[HSE06-D3//r2SCAN+rVV10] SiHMe3 adsorbed on bare rutile SnO2(110), coverage 0.78 per nm², intact (remark: not checked against measurements; depends on the slab's thickness; at best metastable, as a reacted form is lower in r2SCAN+rVV10): binding energy to the surface (negative if bound) = -1.42 eV
[ωB97M-V//r2SCAN+rVV10] SiMe3Cl adsorbed on fluorinated hexagonal La2O3(0001), with 15.0 F per nm², adsorbed as the whole molecule, 0.83 per square nanometre (remark: not checked against measurements; one of several forms of this termination; the surface is metastable, as it has a lower form): binding energy to the surface (negative if bound) = -0.71 eV
[r2SCAN+rVV10//rev-vdW-DF2] RuCl4 adsorbed on the Ru(0001) surface precovered with 7.9 × 10^14 NH/cm², supercell area of 1.02 nm² (remark: the same calculation in rev-vdW-DF2 missed its lab check on clean surfaces; may be bound too weakly, as this method favours another spin): ΔE_ads (negative for stable adsorption) = -5.42 eV
[ωB97M-V//r2SCAN+rVV10] OH on GaN(0001) where there are three Cl to every four outermost Ga atoms, adsorbed as the whole molecule, 0.95 per square nanometre (remark: not checked against measurements; the slab has an unscreened polarization field; at best metastable, as a reacted form is lower in r2SCAN+rVV10): binding energy to the surface (negative if bound) = -1.20 eV
[RPBE//rev-vdW-DF2] SiHCl3 adsorbed on Ni/Si-terminated NiSi(111) precovered with 1.9 Me-amd per nm², 1.54 nm² cell, Me-amd: N,N'-dimethylacetamidinate (remark: the same calculation in rev-vdW-DF2 missed its lab check on clean surfaces): ΔE_ads (negative for stable adsorption) = 0.31 eV
[RPBE-D3//r2SCAN+rVV10] W(CO)6 adsorbed on bare Si0.5Ge0.5(100), with buckled dimers (p(2×2)), coverage 0.82 per nm², intact (remark: the same calculation in r2SCAN+rVV10 missed its lab check; one random arrangement of the alloy): binding energy to the surface (negative if bound) = -0.48 eV
[ωB97M-V//r2SCAN+rVV10] aniline adsorbed on α-cristobalite SiO2(101) with 4.9 OCH3 per nm², adsorbed as the whole molecule, 0.61 per square nanometre (remark: not checked against measurements; at best metastable, as a reacted form is lower in r2SCAN+rVV10): binding energy to the surface (negative if bound) = -0.65 eV
[r2SCAN+rVV10//rev-vdW-DF2] SiHCl3 adsorbed on Si-terminated IrSi(011) (axes b < a < c) precovered with 2.5 CH2CHCH2 per nm², supercell area of 1.57 nm² (remark: the same calculation in rev-vdW-DF2 missed its lab check on clean surfaces): ΔE_ads (negative for stable adsorption) = -0.42 eV, change in E_ads with respect to the pristine surface (positive = less strongly bound) = 0.13 eV
[optB88-vdW//rev-vdW-DF2] H2 adsorbed on Si-terminated tetragonal WSi2(112) precovered with 8.0 Cl per nm², 1.24 nm² cell (remark: the same calculation in rev-vdW-DF2 missed its lab check on clean surfaces; the surface itself rearranges; the layer has a lower arrangement that the search missed; may include a further rebuilding of the surface): ΔE_ads (negative for stable adsorption) = -0.03 eV, change in E_ads with respect to the pristine surface (positive = less strongly bound) = 0.05 eV
[vdW-DF2] Hf(NMe2)4 on bare ZrN(100), adsorbed as the whole molecule, 0.73 per square nanometre (remark: the same calculation in r2SCAN+rVV10 missed its lab check): binding energy to the surface (negative if bound) = -2.32 eV
[optB88-vdW//rev-vdW-DF2] adsorbed Ru(CO)4 on the mixed Ru/Si-terminated (110) surface of CsCl-type RuSi with a precoverage of 14.4 Si atoms per nm², supercell area of 0.97 nm² (remark: the same calculation in rev-vdW-DF2 missed its lab check on clean surfaces; an adsorbed state may be short-lived): ΔE_ads (negative for stable adsorption) = -2.18 eV
[RPBE//rev-vdW-DF2] CH3CH2OH on Ir(111) with 7.8 preadsorbed Cl atoms per nm², supercell area of 1.03 nm² (remark: the same calculation in rev-vdW-DF2 missed its lab check on clean surfaces; the layer rearranges into a higher form than its reference, and a lower one may exist; the search may have missed a lower arrangement of the layer): ΔE_ads (negative for stable adsorption) = 0.43 eV, change in E_ads with respect to the pristine surface (positive = less strongly bound) = 0.40 eV
[ωB97M-V//r2SCAN+rVV10] SiMe3(NHSiMe3) adsorbed on bare wurtzite ZnO(10-10), adsorbed as the whole molecule, 0.54 per square nanometre (remark: not checked against measurements; at best metastable, as a reacted form is lower in r2SCAN+rVV10): binding energy to the surface (negative if bound) = -1.72 eV
[r2SCAN+rVV10//rev-vdW-DF2] H2O/Rh(211) (methylcyclopentadienyl precoverage 1.7 nm⁻²), supercell area of 1.78 nm² (remark: the same calculation in rev-vdW-DF2 missed its lab check on clean surfaces; the layer rearranges into a lower form than its reference; the slab's lower magnetic state isn't used): ΔE_ads (negative for stable adsorption) = -0.67 eV
[r2SCAN+rVV10] NF3 on Ge(100)-(2×1) where every dimer carries one OH on one atom and one H on the other, the OH always on the same side of the row, adsorbed as the whole molecule, 0.78 per square nanometre (remark: not checked against measurements; at best metastable, as a reacted form is lower in r2SCAN+rVV10): binding energy to the surface (negative if bound) = -0.26 eV
[rev-vdW-DF2] Mo((CH3)3CN)2(N(CH3)2)2 adsorbed on Mo(110) precovered with 9.1 CO per nm², 1.75 nm² cell (remark: this method missed its lab check on clean surfaces): ΔE_ads (negative for stable adsorption) = -1.23 eV
[RPBE-D3//r2SCAN+rVV10] adsorbed CH4 on a hydroxylated monoclinic ZrO2(-111) slab with 2.3 terminal OH, 2.3 bridging OH and 2.3 H2O per square nanometre, adsorbed as the whole molecule, 0.75 per square nanometre (remark: not checked against measurements): binding energy to the surface (negative if bound) = -0.22 eV
[optB88-vdW//rev-vdW-DF2] Pt(CH2CHCH2)2 adsorbed on Si-terminated PtSi(011) (axes b < a < c) precovered with 3.8 CH3 per nm², 1.58 nm² cell (remark: the same calculation in rev-vdW-DF2 missed its lab check on clean surfaces; the layer rearranges into a higher form than its reference, and a lower one may exist): ΔE_ads (negative for stable adsorption) = -2.35 eV, change in E_ads with respect to the pristine surface (positive = less strongly bound) = 1.59 eV
[optB88-vdW//rev-vdW-DF2] CH3 on Si-terminated C54 TiSi2(111) with preadsorbed CH3CH(CH3)O (4.4 nm⁻²), supercell area of 1.36 nm² (remark: the same calculation in rev-vdW-DF2 missed its lab check on clean surfaces; the surface itself rearranges; the layer rearranges into a higher form than its reference, and a lower one may exist; an adsorbed state may be short-lived; the layer has a lower arrangement that the search missed; the search may have missed a lower arrangement of the layer): ΔE_ads (negative for stable adsorption) = -1.81 eV, change in E_ads with respect to the pristine surface (positive = less strongly bound) = 0.30 eV
[ωB97M-V//r2SCAN+rVV10] NO adsorbed on fluorinated bixbyite Y2O3(111), with 3.1 bridging F per nm², coverage 0.52 per nm², intact (remark: not checked against measurements): binding energy to the surface (negative if bound) = -0.25 eV
[r2SCAN+rVV10] OH/Si(100)-(2×1)-Br (one Br bonded to each dimer atom), adsorbed as the whole molecule, 0.85 per square nanometre (remark: not checked against measurements; a bond of the surface opens): binding energy to the surface (negative if bound) = -2.58 eV
[optB88-vdW//rev-vdW-DF2] Co(acac)2 adsorbed on Si-terminated CoSi2(111) precovered with 5.4 Cl per nm², 1.49 nm² cell, acac: acetylacetonate (remark: the same calculation in rev-vdW-DF2 missed its lab check on clean surfaces): ΔE_ads (negative for stable adsorption) = -2.87 eV
[rev-vdW-DF2//r2SCAN+rVV10] ZrCp(NMe2)3 adsorbed on bare bixbyite In2O3(111), adsorbed as the whole molecule, 0.56 per square nanometre (remark: not checked against measurements): binding energy to the surface (negative if bound) = -2.18 eV
[RPBE-D3//r2SCAN+rVV10] N2H4/fluorinated β-Ga2O3(010) (F_t 2.9 nm⁻², F_br 8.7 nm⁻²), adsorbed as the whole molecule, 0.73 per square nanometre (remark: not checked against measurements; the surface is metastable, as it has a lower form; a bond of the surface opens): binding energy to the surface (negative if bound) = -1.93 eV